Calculated properties

AlN [P6₃mc], Al-site In at an a+c mixed threading dislocation (TMD), b = 1/3⟨11-23⟩, line direction [0001], slip plane (11̄00), lowest-energy core found, one defect every 10.0 Å along the line by r2SCAN meta-GGA (remark: not checked against measurements) → ε(0/-1) − E_VBM,bulk at the core 3.02 eV, ε(-1/-2) − E_VBM,bulk at the core 3.05 eV
adsorbate-free Ir(111), reaction BH3 → BH2* + H* (dissociative adsorption), lateral cell area of 1.02 nm² by r2SCAN+rVV10 (remark: not checked against measurements) → precursor-state adsorption energy before reaction (negative = bound) -2.96 eV